{"formula": "Cs₂S₅Sn₂", "sg": "R3", "xc": "r2SCAN+rVV10", "formation energy [eV per atom]": -0.89}
{"formula": "Bi₂Li₃Tb", "sg": "P-3m1", "xc": "r2SCAN meta-GGA", "formation energy [eV per atom]": -0.82}
{"formula": "LaTh2C2", "sg": "P-3m1", "xc": "r2SCAN+rVV10", "formation energy [eV per atom]": -0.28}
{"formula": "F₆Pb₂Pd", "sg": "Cmce", "xc": "r2SCAN meta-GGA", "formation energy [eV per atom]": -2.19}
{"formula": "CdPRb", "sg": "P-6m2", "xc": "HSEsol", "formation energy [eV per atom]": -0.37}
{"formula": "CaRu2Si2", "sg": "I4/mmm", "xc": "r2SCAN meta-GGA", "formation energy [eV per atom]": -0.79}
{"formula": "AsCaNa", "sg": "Pnma", "xc": "r2SCAN+rVV10", "formation energy [eV per atom]": -1.04}
{"formula": "Mn4FeIr5", "sg": "P4/m", "xc": "r2SCAN meta-GGA", "formation energy [eV per atom]": -0.39}
{"formula": "K₂PtSe₂", "sg": "Immm", "xc": "HSE06 hybrid DFT", "formation energy [eV per atom]": -1.06}
{"formula": "C₄S₆", "sg": "P-1", "xc": "r2SCAN+D4", "formation energy [eV per atom]": 0.27}
{"formula": "Li₃MgNi₄O₈", "sg": "R-3m", "xc": "r2SCAN meta-GGA", "formation energy [eV per atom]": -1.66}
{"formula": "MgO₄Zn₃", "sg": "Cm", "xc": "r2SCAN meta-GGA", "formation energy [eV per atom]": -1.95}
{"formula": "Cs₂LiS₄V", "sg": "Fddd", "xc": "DFT (PBE)", "formation energy [eV per atom]": -1.22}
{"formula": "IrMn₃Sc₂", "sg": "P6₃/mmc", "xc": "r2SCAN meta-GGA", "formation energy [eV per atom]": -0.45}
{"formula": "O₃V₇", "sg": "C2/m", "case": "non-spin-polarized", "xc": "r2SCAN meta-GGA", "formation energy [eV per atom]": -1.34}
{"formula": "GaTaO4", "sg": "Pc", "xc": "r2SCAN meta-GGA", "formation energy [eV per atom]": -2.65}
{"formula": "yttrium oxyhydroxide (YO(OH))", "sg": "P2₁/m", "xc": "r2SCAN meta-GGA", "formation energy [eV per atom]": -2.87}
{"formula": "Gd₂HgPd₄Pt", "sg": "Cmmm", "xc": "r2SCAN meta-GGA", "formation energy [eV per atom]": -0.83}
{"formula": "2H-tin(IV) sulfide", "sg": "P-3m1", "xc": "r2SCAN meta-GGA", "formation energy [eV per atom]": -0.49, "experiment": "formation enthalpy -167 kJ/mol, or -0.577 eV/atom (298 K)"}
{"formula": "KBaPO4", "sg": "I-4", "xc": "DFT (PBE)", "formation energy [eV per atom]": -2.45}
{"formula": "BiCe₂MgSn₄", "sg": "I4/mmm", "xc": "r2SCAN meta-GGA", "formation energy [eV per atom]": -0.53}
{"formula": "In₂MgZr", "sg": "P4/mmm", "xc": "r2SCAN meta-GGA", "formation energy [eV per atom]": -0.24}
{"formula": "Br₂RhTeTl", "sg": "C2/m", "xc": "r2SCAN+rVV10", "formation energy [eV per atom]": -0.68}
{"formula": "BiK₆Sb", "sg": "Fm-3m", "xc": "r2SCAN meta-GGA", "formation energy [eV per atom]": -0.35}
{"formula": "CaCu₄P₂", "sg": "R-3m", "xc": "DFT (PBE)", "formation energy [eV per atom]": -0.42}
{"formula": "perovskite potassium magnesium trifluoride", "sg": "Pm-3m", "xc": "r2SCAN0", "formation energy [eV per atom]": -3.65}
{"formula": "Sm3Pd2Sn3", "sg": "Cmcm", "xc": "DFT (PBE)", "formation energy [eV per atom]": -0.87}
{"formula": "Br₄F₂TiV", "sg": "P2/c", "xc": "r2SCAN+U+rVV10", "formation energy [eV per atom]": -1.99}
{"formula": "LaOsGe", "sg": "P4/nmm", "xc": "DFT (PBE)", "formation energy [eV per atom]": -0.48}
{"formula": "cesium lead trifluoride (CsPbF₃)", "sg": "P2₁3", "xc": "r2SCAN meta-GGA", "formation energy [eV per atom]": -2.66}
{"formula": "Al₈MgSc₄", "sg": "I4/m", "xc": "r2SCAN meta-GGA", "formation energy [eV per atom]": -0.33}
{"formula": "cesium hexachlorohafnate (Cs₂HfCl₆)", "sg": "P-3m1", "xc": "HSEsol", "formation energy [eV per atom]": -2.20}